Relaxed structures from a DFT study of the reaction Ti(CH3)Cl3* → Ti(CH2)Cl3* + H* on Si-terminated C54-TiSi2(111) precovered with 10.3 Cl per nm²

They can include metastable forms and reference structures, such as a clean host or a free molecule. Learned potentials proposed many of the starting structures, and made any amorphous part.

A slab (Cl14Si48Ti24), relaxed in rev-vdW-DF2 with the first 30 atoms held:
86
Lattice="11.8869 0 0 -3.2621 11.4608 0 0 0 27.5" pbc="T T F"
Si 0.07 2.651 6
Si 6.014 2.651 6
Si 2.945 6.471 6
Si 8.889 6.471 6
Si -0.123 10.292 6
Si 5.82 10.292 6
Si 3.042 1.896 6.934
Si 8.986 1.896 6.934
Si -0.026 5.716 6.934
Si 5.917 5.716 6.934
Si 2.849 9.536 6.934
Si 8.792 9.536 6.934
Ti 5.072 0.384 7.256
Ti 11.016 0.384 7.256
Ti 2.004 4.204 7.256
Ti 7.947 4.204 7.256
Ti -1.065 8.024 7.256
Ti 4.879 8.024 7.256
Ti -0.968 3.448 8.19
Ti 4.975 3.448 8.19
Ti 1.907 7.269 8.19
Ti 7.85 7.269 8.19
Ti -1.162 11.089 8.19
Ti 4.782 11.089 8.19
Si 1.062 1.936 8.512
Si 7.005 1.936 8.512
Si 3.937 5.757 8.512
Si 9.88 5.757 8.512
Si 0.868 9.577 8.512
Si 6.812 9.577 8.512
Si 9.974 1.206 9.402
Si 0.928 5.011 9.4
Si -2.136 8.848 9.419
Si 3.756 8.843 9.45
Si 3.964 1.216 9.455
Si 6.884 5.012 9.464
Si -0.191 7.261 9.621
Si 2.915 3.493 9.674
Si 8.868 3.455 9.722
Si 5.786 7.277 9.694
Si 2.672 11.145 9.672
Si 8.654 11.094 9.682
Si -0.026 2.639 10.567
Si -0.236 10.294 10.565
Si 2.862 6.512 10.677
Si 8.861 6.471 10.738
Si 5.865 10.38 10.701
Ti 7.983 1.222 10.942
Si 6.009 2.769 10.853
Ti -1.059 4.894 10.987
Ti 7.729 8.727 10.964
Ti 4.848 5.038 11.101
Ti 2.017 1.148 11.208
Ti 1.823 8.842 11.252
Ti 1.789 4.165 11.846
Ti -1.191 8.015 11.846
Ti 10.978 0.365 11.949
Si 0.744 6.489 11.869
Ti 4.761 8.051 11.874
Si 3.785 10.438 11.895
Ti 4.887 0.302 11.996
Ti 7.996 4.194 12.037
Si 6.801 6.38 12
Si 3.934 2.801 12.06
Si -2.305 10.178 12.116
Si 9.994 2.662 12.212
Si 0.386 2.422 13.12
Si 7.159 1.449 13.227
Si 0.256 9.586 13.222
Si 5.604 11.262 13.199
Cl 6.737 8.134 13.413
Cl 2.886 0.364 13.455
Cl 3.022 8.172 13.486
Si 4.189 5.144 13.611
Cl 1.972 5.245 14.082
Cl -1.96 7.492 14.087
Cl 8.648 10.679 14.082
Si 9.07 5.474 14.175
Cl 7.333 3.176 14.449
Cl 5.78 0.333 14.465
Cl 4.167 3.104 14.522
Cl -1.196 4.552 15.129
Cl 0.796 2.141 15.181
Cl 0.508 9.345 15.287
Cl 4.779 6.128 15.355
Cl 7.945 5.908 15.906
